Computed values

| formula | system | functional | energy relative to the unstrained cell [meV/atom] | mean in-plane stress, positive in tension [N/m] |
|---|---|---|---|---|
| carbon | sheet, +1.5% equibiaxial in-plane strain | LDA | 15.19 | 6.041 |